Computed values

HSE06+D3(BJ) run on In6P4SbAs in C2 (remark: doubtful: it includes the strain energy of another functional's geometry) finished: ΔE_mix vs. C2221 In3P2As and C2221 In3P2Sb = 5.028 meV atom⁻¹